DFT results

hexagonal ZnO (P63mc), WZ, [10-10] tension, other σij = 0; DFT-r2SCAN; dilatation at 13.8% applied strain in tension 1.6 %; dilatation at 14.5% applied strain in tension 1.3 %; dilatation at 15% applied strain in tension 0.7 %
GaN (P63mc), wurtzite structure, under a constant hydrostatic pressure of 8 GPa, in tension along [0001], other stresses relaxed, stress and strain counted from the hydrostatic state; DFT-r2SCAN; dilatation at 1% applied strain in tension 0.6 %; dilatation at 2.5% applied strain in tension 1.4 %; dilatation at 5% applied strain in tension 3.0 %; dilatation at 7.5% applied strain in tension 4.7 %; dilatation at 10% applied strain in tension 6.6 %; dilatation at 12.5% applied strain in tension 8.6 %
hexagonal ZrB2 (P6/mmm), AlB2-type, (11-22)[11-2-3] shear, other stress components relaxed; DFT-r2SCAN; shear-induced dilatation at 1.4% shear strain -0.1 %; shear-induced dilatation at 3.5% shear strain -0.1 %; shear-induced dilatation at 7% shear strain -0.2 %; shear-induced dilatation at 10.5% shear strain -0.1 %; shear-induced dilatation at 14% shear strain 0.0 %; shear-induced dilatation at 17.5% shear strain 0.3 %
AlN (P63mc), ordered substitutional alloy with Ga occupying 1/8 of the Al sites, B4 parent lattice, cell formula Al7GaN8, cell symmetry P3m1, total charge 0, tensile axis [0001], uniaxial stress conditions; DFT-r2SCAN; dilatation at 15% applied strain in tension 12.1 %; dilatation at 16.2% applied strain in tension 13.5 %; dilatation at 17.5% applied strain in tension 14.9 %
LiTaO3 (R3c), LiNbO3-type structure, in compression along [2-1-10], other stresses relaxed; DFT-r2SCAN; ΔV/V0 at a compressive strain of 0.8% -0.5 %; ΔV/V0 at a compressive strain of 2% -1.1 %; ΔV/V0 at a compressive strain of 4% -2.2 %; ΔV/V0 at a compressive strain of 6% -3.2 %; ΔV/V0 at a compressive strain of 8% -4.2 %; ΔV/V0 at a compressive strain of 10% -5.1 %
cubic Cu (Fm-3m), pulled along [100] under a steady isostatic pressure of 8 GPa, otherwise free to deform, stress and strain zeroed after pressurization; DFT-r2SCAN (remark: past the first instability in r2SCAN); dilatation at 40% applied strain in tension 21.2 %; dilatation at 42.5% applied strain in tension 23.0 %; dilatation at 45% applied strain in tension 24.8 %; dilatation at 47.5% applied strain in tension 26.6 %
cubic CaF2 (Fm-3m), cubic fluorite phase, [100] tensile loading, zero lateral and shear stresses; DFT-r2SCAN (remark: past the first instability in r2SCAN); dilatation at 12.5% applied strain in tension 7.8 %; dilatation at 15% applied strain in tension 9.6 %; dilatation at 17.5% applied strain in tension 11.6 %; dilatation at 20% applied strain in tension 13.7 %; dilatation at 22.5% applied strain in tension 15.8 %; dilatation at 25% applied strain in tension 18.1 %
cubic Ir (Fm-3m), under (111)[11-2] shear, all other stress components relaxed; DFT-r2SCAN; shear-induced dilatation at 1.4% shear strain 0.0 %; shear-induced dilatation at 3.5% shear strain 0.1 %; shear-induced dilatation at 7% shear strain 0.3 %; shear-induced dilatation at 10.5% shear strain 0.6 %
tetragonal MoSi2 (I4/mmm), C11b structure, (011)[100] shear, all other stress components relaxed; DFT-r2SCAN (remark: past the first instability in r2SCAN); shear-induced dilatation at 17.5% shear strain 3.2 %; shear-induced dilatation at 19.2% shear strain 3.9 %; shear-induced dilatation at 21% shear strain 5.0 %
TiN (Fm-3m), in biaxial tension in (110), equal strains in the plane, free along its normal; DFT-r2SCAN (remark: run without spin, though a magnetic state lies lower at the highest stress; past the first instability in r2SCAN); change in volume when biaxially strained by 22% 37.1 %; change in volume when biaxially strained by 24% 40.5 %; change in volume when biaxially strained by 26% 43.5 %; change in volume when biaxially strained by 28% 45.8 %
hexagonal TaN (P-6m2), WC-type, equibiaxial tensile strain in the (11-20) plane, relaxed along the plane normal; DFT-r2SCAN; change in volume when biaxially strained by 0.8% 1.2 %; change in volume when biaxially strained by 2% 3.0 %; change in volume when biaxially strained by 4% 6.3 %; change in volume when biaxially strained by 6% 9.7 %; change in volume when biaxially strained by 8% 13.1 %; change in volume when biaxially strained by 10% 16.6 %
cubic Si (Fd-3m), under (001)[100] shear, all other stress components relaxed; DFT-r2SCAN (remark: past the first instability in r2SCAN); shear-induced dilatation at 24.5% shear strain -2.5 %; shear-induced dilatation at 25.6% shear strain -2.9 %; shear-induced dilatation at 28% shear strain -3.9 %; shear-induced dilatation at 31.5% shear strain -5.9 %